Computed values

A Pd substitutional on W (PdW) in Ba2WO5 (Pnma) (1/4 substitution) was studied in r²SCAN+D3(BJ), where its M_tot per cell equals 2 Bohr magnetons and its maximum atom-resolved spin moment equals 0.478 Bohr magnetons.
Within r²SCAN+rVV10, a Si substitutional on P (SiP) in Na2ThP2 (P-3m1) (1/18 substitution) is found to have a M_tot per cell of 1 Bohr magnetons and a maximum atom-resolved spin moment of 0.359 Bohr magnetons.
A N substitutional on O (NO) in Cs2UO2Cl4 (cesium uranyl chloride) (C2/m) (25% N-doped) was studied in PBEsol+SOC, where its M_tot per cell equals 0.974 Bohr magnetons, its maximum atom-resolved spin moment equals 0.561 Bohr magnetons and its maximum magnitude of the site-projected orbital moment equals 0.216 Bohr magnetons.
A neutral Ga-on-P antisite (GaP) in ordered Ga0.75Al0.25P0.25As0.75 (Pmm2) (32 atoms per supercell) was studied in BLYP (remark: doubtful), where its M_tot per cell equals 0.294 Bohr magnetons and its maximum atom-resolved spin moment equals 0.078 Bohr magnetons.
A Mg substitutional on Ga (MgGa) (site 1 of 2) in epsilon-gallium selenide (1/16 substitution) was studied in MS1 (remark: doubtful), where its M_tot per cell equals 0.379 Bohr magnetons and its maximum atom-resolved spin moment equals 0.063 Bohr magnetons.
A P substitutional on Se (PSe) (site 1 of 2) in BaGa2Se4 (Cccm) (1/16 substitution) was studied in PBEsol+D3, where its M_tot per cell equals 1 Bohr magnetons and its maximum atom-resolved spin moment equals 0.619 Bohr magnetons.
Within HSE06, a C substitutional on N (CN) (site 1 of 4) in In4Ga3N7 (I-4m2) (7.14% C-doped) (remark: doubtful) is found to have a M_tot per cell of 0.333 Bohr magnetons and a maximum atom-resolved spin moment of 0.074 Bohr magnetons.
Within PBEsol, a neutral missing O atom (VO) (site 6 of 6) in RbMnO2 (P-1) (24 atoms per supercell) (remark: not the ground state; doubtful: a missing or small moment may come from starting with too little spin, or none) is found to have a M_tot per cell of 24 Bohr magnetons and a maximum atom-resolved spin moment of 3.364 Bohr magnetons.
Within HSE06, a neutral Rh-on-Ga antisite (RhGa) (next to 4 Fe and 8 Rh) in FeRh4AuGa2 (P4/mmm) (32 atoms per supercell) (remark: doubtful) is found to have a M_tot per cell of 22.64 Bohr magnetons.
Within PBEsol, a neutral Pb-on-Te antisite (PbTe) in Pb3CdSe3Te (R3m) (32 atoms per supercell) (remark: doubtful: the moment doesn't fit the electron count, so bands are partly filled on this k-mesh) is found to have a M_tot per cell of 1.556 Bohr magnetons and a maximum atom-resolved spin moment of 0.250 Bohr magnetons.
A neutral P vacancy (site 3 of 4) in InAl3P4 (R3m) (32-atom cell) was studied in r²SCAN+D3(BJ)-ATM (remark: doubtful: the moment doesn't fit the electron count, so bands are partly filled on this k-mesh), where its M_tot per cell equals 0.778 Bohr magnetons and its maximum atom-resolved spin moment equals 0.073 Bohr magnetons.
A neutral Cl vacancy in AmOCl (P4/nmm) (24-atom cell) was studied in r²SCAN, where its M_tot per cell equals 49 Bohr magnetons and its maximum atom-resolved spin moment equals 6.142 Bohr magnetons.
Within PBEsol, Lu substituting for Ta in wolframite-type ScTaO4 (P2/c) (1 in 4) is found to have a M_tot per cell of 2 Bohr magnetons and a maximum atom-resolved spin moment of 0.281 Bohr magnetons.
A neutral missing Ga atom (VGa) (site 2 of 2) in ordered In0.5Ga0.5Se (P3m1) (32 atoms per supercell) was studied in LDA (remark: doubtful: the moment doesn't fit the electron count, so bands are partly filled on this k-mesh), where its M_tot per cell equals 0.506 Bohr magnetons and its maximum atom-resolved spin moment equals 0.067 Bohr magnetons.
Within PBEsol, As substituting for Te (site 1 of 5) in Pb6SnSe2Te5 (I4mm) (10% As) (remark: doubtful) is found to have a M_tot per cell of 0.250 Bohr magnetons and a maximum atom-resolved spin moment of 0.125 Bohr magnetons.
Within r²SCAN+D3(BJ), N substituting for O (next to 1 Mg and 3 Sn) in Mg3Sn2ZnO6 (Pm) (1 in 24) is found to have a M_tot per cell of 1 Bohr magnetons and a maximum atom-resolved spin moment of 0.321 Bohr magnetons.